Computed values

RPBE on rescaled r2SCAN geometries run on MoSi₂ (space group No. 139), freestanding 0.68-nm-thick (110)-oriented thin film, slab of 3 atomic layers, ordered O adlayer (5.6 atoms/nm²) on the top surface, 300 K, transport along [11̄0] (remark: not checked against measurements) finished: ballistic conductance normalised to width = 3.60 G₀/nm, ballistic Landauer conductance per cross-sectional area G/A = 0.407 ×10¹⁵ S/m², bulk-normalized ballistic conductance per area = 3.51, electrical conductivity normalized to the bulk value for the same constant relaxation time = 2.19, ballistic conductance relative to the clean film along the same crystal direction = 0.645
DFT (r2SCAN) run on NiAl (space group No. 221), freestanding 0.72-nm-thick (100)-oriented thin film, 5 atomic layers thick, Al-terminated top and bottom, top side covered with 6.1 ordered H adatoms per nm², current in the [011] direction at 300 K (remark: not checked against measurements) finished: ballistic conductance normalised to width = 7.52 G₀/nm, ballistic Landauer conductance per cross-sectional area G/A = 0.814 ×10¹⁵ S/m², bulk-normalized ballistic conductance per area = 0.792, electrical conductivity normalized to the bulk value for the same constant relaxation time = 0.862
PBEsol on rescaled r2SCAN geometries run on Os (space group No. 194), freestanding 0.65-nm-thick (0001)-oriented thin film, 3-layer slab at 300 K, current in the [11̄00] direction (remark: not checked against measurements) finished: ballistic conductance normalised to width = 12.2 G₀/nm, ballistic Landauer conductance per cross-sectional area G/A = 1.47 ×10¹⁵ S/m², bulk-normalized ballistic conductance per area = 1.29, electrical conductivity normalized to the bulk value for the same constant relaxation time = 1.09
DFT (r2SCAN) run on NiSi (space group No. 62), freestanding 1.17-nm-thick (010)-oriented thin film, 7-layer slab at 300 K, current in the [001] direction (remark: not checked against measurements) finished: ballistic conductance normalised to width = 6.73 G₀/nm, ballistic Landauer conductance per cross-sectional area G/A = 0.446 ×10¹⁵ S/m², bulk-normalized ballistic conductance per area = 0.888, electrical conductivity normalized to the bulk value for the same constant relaxation time = 0.582
RPBE on rescaled r2SCAN geometries run on Au (space group No. 225), freestanding 0.48-nm-thick (111)-oriented thin film, 2-layer slab at 300 K, current in the [101̄] direction (remark: not checked against measurements) finished: Sharvin conductance per unit width with E_F shifted by -0.2 eV = 5.48 G₀/nm, Sharvin conductance per unit width with E_F shifted by -0.1 eV = 5.83 G₀/nm, Sharvin conductance per unit width with E_F shifted by +0.1 eV = 6.05 G₀/nm, Sharvin conductance per unit width with E_F shifted by +0.2 eV = 6.05 G₀/nm
PBEsol on rescaled r2SCAN geometries run on MoP (space group P-6m2), free-standing 1.12 nm thick (10-10) film, 8 atomic layers, unlike faces with the top one P-terminated, with 9.7 F atoms/nm² adsorbed in an ordered layer on the top face, 300 K, current along [0001] (remark: not checked against measurements) finished: Sharvin conductance per unit width with E_F shifted by -0.2 eV = 10.4 G₀/nm, Sharvin conductance per unit width with E_F shifted by -0.1 eV = 8.12 G₀/nm, Sharvin conductance per unit width with E_F shifted by +0.1 eV = 7.83 G₀/nm, Sharvin conductance per unit width with E_F shifted by +0.2 eV = 8.20 G₀/nm
RPBE on rescaled r2SCAN geometries run on TaN (space group No. 187), freestanding 0.73-nm-thick (112̄0)-oriented thin film, 5-layer slab at 300 K, current in the [11̄00] direction (remark: not checked against measurements; functionals differ widely on its moments; very sensitive to the Fermi level) finished: Sharvin conductance per unit width with E_F shifted by -0.2 eV = 3.01 G₀/nm, Sharvin conductance per unit width with E_F shifted by -0.1 eV = 2.45 G₀/nm, Sharvin conductance per unit width with E_F shifted by +0.1 eV = 0.966 G₀/nm, Sharvin conductance per unit width with E_F shifted by +0.2 eV = 1.60 G₀/nm
r2SCAN on rescaled PBEsol geometries run on Co (space group No. 194), freestanding 0.2-nm-thick (0001)-oriented thin film, 1 monolayer, 300 K, transport along [11̄00] (remark: not checked against measurements) finished: Sharvin conductance per unit width with E_F shifted by -0.2 eV = 6.15 G₀/nm, Sharvin conductance per unit width with E_F shifted by -0.1 eV = 6.40 G₀/nm, Sharvin conductance per unit width with E_F shifted by +0.1 eV = 5.74 G₀/nm, Sharvin conductance per unit width with E_F shifted by +0.2 eV = 5.62 G₀/nm